{"formula": "orthorhombic silver nitrate (AgNO3)", "sg": "Pbca", "case": "hole transport", "xc": "r2SCAN with spin–orbit coupling", "Seebeck coefficient at 300 K and a carrier concentration of 1e+18 cm⁻³ [μV/K]": 617, "Seebeck coefficient at 300 K and a carrier concentration of 1e+19 cm⁻³ [μV/K]": 419, "Seebeck coefficient at 300 K and a carrier concentration of 1e+20 cm⁻³ [μV/K]": 227, "Seebeck coefficient at 300 K and a carrier concentration of 1e+21 cm⁻³ [μV/K]": 65}